{"formula": "a-Si3N4 with 4.3 NH2/nm² and 4.3 NH/nm²", "case": "surface N atom (bonded to 2 H and 2 Si; donating an H bond to O; 1.0 Å below the adsorbate-free surface's top heavy atom) beside reacted hexafluoroacetylacetone (enol) (split into C5HF6O2 (with no bond to the surface) and H (on N)), surface coverage 0.86 nm⁻²", "xc": "r2SCAN ΔSCF on r2SCAN+rVV10 geometries", "remark": "its lab check passed, but had no case like this; one small patch, and a learned potential made the glass; the surface is metastable, as it has a lower form; other products may be lower", "N 1s core-level binding energy (CLBE, from the surface's pre-adsorption vacuum level, aligned to one measured peak) [eV]": 403.28, "N 1s chemical shift referenced to the substrate's own N 1s line [eV]": 2.26, "N 1s BE shift from the substrate line (initial-state part only) [eV]": 1.68, "final-state component of the N 1s CLS (referenced to the substrate line) [eV]": 0.58}